Crystal, System, Method, Remark, Result
α-quartz SiO₂(101̄0) with 7.6 vicinal silanols per nm², "band of the Si-O stretch of OH bonded to Si (mixed with the motion of the slab's own bonds; bend of OH bonded to Si; the 2nd highest in wavenumber of 3 such; 2 modes per cell) at the reacting site after the step O-H* + HfCl4 → O-HfCl3* + HCl, 1.3 nm² cell", r2SCAN+rVV10, "not checked against measurements; the product may have lower forms; less sure, as it couples to atoms that were held", "infrared intensity (per cell, field normal to the surface) 100 km/mol"
otherwise H-terminated Si(110), "band of the Si-H stretch of SiH bonded to three Si (4 modes per cell) beside the reacting site before the step GeCl4(g) → GeCl3* + Cl* (at two bonded surface atoms (bare Si and bare Si)), 1.3 nm² cell", rev-vdW-DF2, not checked against measurements, "infrared intensity (per cell, field normal to the surface) 38 km/mol"
a-InGaZnO₄ terminated by OH at an areal density of 6.9 nm⁻², "band of the bend of OH bonded to Ga and In (mixed with the antisymmetric deformation of SiH3 bonded to O; umbrella of SiH3 bonded to O; the higher in wavenumber of 2 such; one mode per cell) at the reacting site after the step O-H* + SiH3(NiPr2) → O-SiH3* + HNiPr2, 1.2 nm² cell", PBEsol, "not checked against measurements; one small patch, and a learned potential made the glass; the product may have lower forms", "infrared intensity (per cell, field normal to the surface) 19 km/mol"
bare (0001) surface of β-Si₃N₄, "band of the symmetric C-H stretch of CH3 bonded to N (one mode per cell) at the reacting site after the step SiMe3(NMe2) → SiMe3* + NMe2*, 1.5 nm² cell", r2SCAN+rVV10, not checked against measurements; the product may have lower forms, "infrared intensity (per cell, field normal to the surface) 44 km/mol"
"Ru(0001), with a quarter layer of O in hcp hollows (2×2)", "band of the antisymmetric Ru-O stretch of O bonded to C and three Ru (one mode per cell) at the reacting site after the step MeOH → OMe* + H* (MeOH dissociates at a bond to H), 1.0 nm² cell", rev-vdW-DF2, not checked against measurements; the product may have lower forms, "infrared intensity (per cell, field normal to the surface) 0.2 km/mol"
"Si₀.₅Ge₀.₅(100) with OH at each dimer's Si site and H at its Ge site, arranged on alternate sides of the dimer row", "band of the Si-O stretch of OH bonded to Si (mixed with the bend of OH bonded to Si; motion of the slab's own bonds; the lower in wavenumber of 2 such; 3 modes per cell) at the reacting site before the step O-H* + SiMe3(NMe2) → O-SiMe3* + HNMe2, 1.2 nm² cell", r2SCAN+rVV10, not checked against measurements; one random arrangement of the alloy, "infrared intensity (per cell, field normal to the surface) 230 km/mol"
clean Mo(110) surface, "band of the twist of CH2 bonded to C and Ru (mixed with the rock of CH2 bonded to C and Ru; the lower in wavenumber of 2 such; one mode per cell) at the reacting site after the step Ru(dmbd)(CO)3 → Ru(dmbd)(CO)2* + CO* (dmbd = 2,3-dimethylbutadiene), 1.1 nm² cell", r2SCAN+rVV10, not checked against measurements; the product may have lower forms, "infrared intensity (per cell, field normal to the surface) 0.5 km/mol"
clean Ir(111) surface, "band of the bend of CH bonded to two C, Ir and Pt (mixed with the C-C stretch of CH bonded to two C and Pt; wag of CH2 bonded to C and Ir; the 4th highest in wavenumber of 5 such; one mode per cell) at the reacting site after the step Pt(MeCp)Me3 → C9H15Pt* + H* (Pt(MeCp)Me3 dissociates at a C-H bond of the ring's methyl), 1.0 nm² cell", rev-vdW-DF2, not checked against measurements; the product may have lower forms, "infrared intensity (per cell, field normal to the surface) 0.0 km/mol"
"hydroxylated monoclinic HfO2(-111), with 2.3 terminal OH and 2.3 bridging OH per nm²", "band of the bend of OH bonded to two Hf (the 4th highest in wavenumber of 4 such; one mode per cell) at the reacting site after the step O-H* + Si(nPr)Cl3 → O-Si(nPr)Cl2* + HCl, 1.3 nm² cell", PBEsol, "not checked against measurements; the product may have lower forms; rough, from few k-points", "infrared intensity (per cell, summed over both in-plane directions) 240 km/mol"